DFT results

| compound | space group | system | theory | remark | result |
|---|---|---|---|---|---|
| Al₃Pd₂PtZr₃ | No. 189 | - | r²SCAN | - | cell volume per atom 18 Å3/atom |
| FTl | No. 129 | at 0.5 GPa | r2SCAN+rVV10 | - | lowest zone-centre optic mode frequency (negative when imaginary) 39.77 cm⁻¹ |
| IrNi₂Ta₃ | No. 123 | - | HSE | - | N(E) within ~0.4 eV of E_F 0.688 states/eV per atom |
| CsClF6 | R-3 | -1.6% biaxial strain in the (0001) plane | r2SCAN+D3(BJ)-ATM | - | lowest zone-centre optic mode frequency (negative when imaginary) 71.60 cm⁻¹; average electronic part of the relative permittivity 2.506; n_∞ (orientational average) 1.583; Δn (n_e − n_o) 0.009 |
| Au₃NbS₂SeTe | No. 8 | - | PET-OMat-S+D3(BJ) (machine-learned potential) | - | VRH shear modulus G 18.75 GPa; aggregate Young's modulus Y (VRH) 47.80 GPa; highest Γ-point phonon frequency of the simulation cell 360.5 cm⁻¹; energy relative to the composition-weighted average of Au₃NbSe₃Te and Au₃NbS₃Te in their R3m forms -0.959 meV per atom; Poisson's ratio ν_H in the Hill approximation 0.275; longitudinal wave velocity of the polycrystalline aggregate 2.838 km/s |
| Cl₂HgO₂PbSn | No. 8 | - | RPA@r2SCAN | - | ΔH_f -1.1 eV/atom |
| MoSi₆Ti₂ | No. 21 | - | r²SCAN | - | N(E) within ~0.2 eV of E_F 0.272 states/eV per atom |
| CaCu₂Pb₂Sc | No. 164 | (0001)-plane biaxial strain: +1% | GGA-PBEsol | doubtful | ΔE vs. the undeformed cell 1.049 meV per atom |